Computed values

Within DFT (r2SCAN), the scandium tin antimonide Sc<sub>8</sub>SnSb<sub>5</sub> (space group No. 82) is found to have a d<sub>NN</sub>(Sc–Sn) of 2.94 Å and a d<sub>NN</sub>(Sc–Sb) of 2.95 Å.
the americium iodide AmI<sub>5</sub> (space group No. 8) was studied in r2SCAN+rVV10, where its atomic volume equals 43.0 Å³/atom.
the scandium palladium gallium germanide Sc<sub>3</sub>PdGa<sub>3</sub>Ge<sub>2</sub> (space group No. 189) was studied in DFT (r2SCAN), where its volume-specific absorption cross-section σ<sub>abs</sub>/V of a small sphere in H₂O (400–700 nm) equals 11 μm²/μm³ and its volume-specific absorption cross-section σ<sub>abs</sub>/V of a small sphere in H₂O (700–1350 nm) equals 4.4 μm²/μm³.
Within GW (G0W0@r2SCAN), the strontium lutetium oxide SrLu<sub>2</sub>O<sub>4</sub> (space group No. 62) is found to have a calculated min. direct gap of 6.07 eV, a quasi-particle pole strength at the valence band top of 0.78, a CBM quasiparticle weight Z of 0.85, a bandgap calculated with spin–orbit coupling (SOC) of 5.87 eV and a calculated spin-orbit-corrected direct band-gap energy of 5.87 eV.